DFT results

We ran HSE06 on r²SCAN geometries on a Zn atom (neighbours O at 1.84, 1.86 and 1.87 Å; nearest metal Ga at 3.04 Å; 2.29 Å from the defect) at an O vacancy (charge +2; the missing O was bonded to 1 In and 3 Zn; nearest metals In at 2.2 Å, Zn at 2.3 Å, Zn at 2.4 Å, Zn at 2.5 Å and Ga at 3.6 Å) in reduced-density amorphous InGaZnO4 (ρ = 5.24 g cm⁻³) (remark: such values missed their lab check; a learned potential made the glass; includes a lasting rearrangement of the glass) and found that its C_Q(⁶⁷Zn) is 58.3 MHz and its electric-field-gradient (EFG) asymmetry η is 0.12.